At the r²SCAN level, the barium–strontium complex (Ba$_{\mathrm{Hf}}$–Sr$_{\mathrm{Hf}}$) in monoclinic HfO$_2$ (most stable geometry for each charge state) (remark: the pair may not be bound; not checked against measurements) shows a P$_{min}$ (q = -4, E$_F$ at VBM), lowest principal value of the elastic dipole tensor P$_{ij}$ (P > 0 for expansion) of 14.0 eV, an intermediate principal component of the defect elastic dipole in charge state -4, Fermi energy at the valence-band maximum, positive for a defect that expands the host of 41.3 eV and a largest principal value of the elastic dipole tensor in charge state -4 with the Fermi level at the VBM (positive for lattice expansion) of 44.2 eV.

According to HSE06//r2SCAN+rVV10, the removal of one surface atom as LaCl3(g) on clean hexagonal La$_2$O$_3$(0001) surface after substitution of 1.7 O nm⁻² by 2 Cl each (simulation cell with a 1.20 nm² cross-section parallel to the surface) (remark: not checked against measurements; an upper bound) has a ΔE$_{rem}$ (minimum over sites found, any ligands supplied by the surface) of 5.90 eV.

At the rev-vdW-DF2 level, the reaction CH3CH(CH3)OH* → CH3CH(CH3)O* + H* on Mo(110) precovered with 2.3 (Cp) per nm² (1.75 nm² cell) (remark: this method missed its lab check on clean surfaces' barriers; any barrier to entering the layer is left out) shows a TS energy vs. gas-phase reactant of -0.58 eV.

At the HSE level, scandium replacing aluminum (Sc$_{\mathrm{Al}}$) in α-Al$_2$O$_3$ (most stable geometry for each charge state) (remark: the supercell may bias an open shell's anisotropy; not checked against measurements) shows a P$_{min}$ (q = -1, E$_F$ at VBM), lowest principal value of the elastic dipole tensor P$_{ij}$ (P > 0 for expansion) of 8.3 eV, an intermediate principal component of the defect elastic dipole in charge state -1, Fermi energy at the valence-band maximum, positive for a defect that expands the host of 21.3 eV and a largest principal value of the elastic dipole tensor in charge state -1 with the Fermi level at the VBM (positive for lattice expansion) of 22.8 eV.

At the r2SCAN+rVV10 level, polar Pca2₁ Hf$_{0.25}$Zr$_{0.75}$O$_2$ containing Ga on 6.25% of cation sites together with compensating O-site vacancies on 1.56% of O sites (zero stress, single Zr$_{23}$Hf$_7$Ga$_2$O$_{63}$ SQS, single domain, axis 1 ∥ long axis, axis 3 ∥ P (fluorite reference)) shows a clamped-ion term e33^(0) of 0.58 C/m², an e33 (internal-strain contribution) of -1.84 C/m² and a clamped-ion elastic constant C33 of 438 GPa.

According to DD-PBE0 on HSE06 geometries, C on O's site next to Ga on Zr's site in monoclinic ZrO2 (P21/c) (charge 0, spin 1/2, on the O site with 3 Zr at a mean 2.09 Å, about C1 symmetry, nucleus: O with 1 C at 1.43 Å and 3 Zr at 2.17 to 2.30 Å, 1.43 Å from the atom with the most spin) (remark: this charge is never the stable one) has an isotropic hyperfine parameter a for ¹⁷O of -8.92 MHz, a uniaxial hyperfine constant b of the oxygen-17 nucleus (A∥ = a + 2b) of -15.0 MHz, an e²qQ/h for ¹⁷O of -6.39 MHz and a ∫(ρ↑ − ρ↓) dV over the atom's Voronoi cell of 0.092 electrons.

At the r²SCAN level, the titanium–vacancy complex (Ti$_{\mathrm{Si}}$–V$_{\mathrm{Si}}$) in 4H-SiC (P6$_3$mc) (most stable geometry for each charge state) (remark: not checked against measurements) shows a ΔV$_{rel}$ (q = -2, E$_F$ = E$_V$) of 8.1 Å^3, a relaxation volume ΔV$_{rel}$ of the -2 charge state, Fermi energy at the conduction band edge of 7.4 Å^3, a rate of change of the formation energy with equibiaxial tensile strain in (001), charge -2, Fermi level at the top of the valence band of -162 meV/%, a strain derivative of the defect formation energy for uniaxial stress along [100] (tensile strain positive), charge state -2, E$_F$ at the VBM, minimum over defect orientations of -85 meV/% and a maximum strain derivative of the defect formation energy over orientations, uniaxial tension along [100], charge state -2, Fermi level at the VBM of -55 meV/%.

At the r2SCAN+rVV10//rev-vdW-DF2 level, HCO on ruthenium(10$\bar{1}$5) with a Me-amd precoverage of 2.4 per nm² (1.69 nm² cell, Me-amd: N,N'-dimethylacetamidinate) (remark: the same calculation in rev-vdW-DF2 missed its lab check on clean surfaces; an adsorbed state may be short-lived; the clean surface's cell may differ in width) shows a change in adsorbate binding energy from the clean surface (positive = weakened, negative = strengthened) of 0.16 eV.